## amorphous In-Ga-Zn oxide (In:Ga:Zn = 1:2:1), O atom (bonded to 1 In and 2 Ga; 3.25 Å from the defect) (the higher in shift of 2 such) at an O vacancy (charge +2; the missing O was bonded to 2 In and 1 Ga; nearest metals Ga at 2.0 Å, In at 2.0 Å, In at 2.9 Å, In at 3.4 Å and Ga at 3.5 Å)
r²SCAN results
remark: not checked against measurements; a learned potential made the glass; includes a lasting rearrangement of the glass; without the cell's charged background, about 0.2 eV higher per unit of positive charge; with the core hole its sign may differ
O 1s XPS binding energy shift (initial-state approximation) referenced to the mean of all O sites in the defect-free film: 0.78 eV
initial-state O 1s core-level shift (CLS) from the same atom's binding energy in the pristine structure: 0.38 eV

## amorphous InGaZnO4, Ga atom (bonded to 4 O at 1.81 to 1.87 Å) (the higher in coupling of 2 such), non-defective cell, melt-quench realization 5
LAK on r²SCAN geometries results
remark: such values missed their lab check; a learned potential made the glass
⁷¹Ga quadrupole coupling C_Q (eQV_zz/h): 16.8 MHz

## SiOCH, modeled as methylated amorphous SiO2 with 2.8 Si-CH3 and 1.4 OH per nm², reaction O-H* + B2H6 → O-BH2* + BH3* + H2 (with further changes of bonds), 1.45 nm² supercell
r²SCAN+rVV10 results
remark: one patch of a glass that a learned potential made; other bonds change too; the slab may have a lower form
final-state (FS) bond length of the new B–O bond: 1.36 angstrom

## wurtzite AlN (0001) slab model (space group P63mc, 10 cation layers, no substrate), 3 each of F⁻ and H⁺ adsorbed on the positive and negative surfaces, respectively, per 2×2 cell of 33 Å²
r²SCAN+rVV10 results
remark: not checked against measurements
tensile (+) or compressive (−) surface stress along the cell's 6.20 Å axis: 2.49 N/m
surface stress f_⊥ (perpendicular to the 6.20 Å cell edge, positive for tension): 0.76 N/m
absolute in-plane shear surface stress parallel to the 6.20 Å cell edge: 0.00 N/m